Calculated properties

| formula | space group | theory | S K-edge XANES first-peak cross section (BSE) [Mb] |
|---|---|---|---|
| SF$_{7}$B | No. 146 | the Bethe-Salpeter equation for an X-ray absorption spectrum (on r2SCAN's bands) | 1.52 |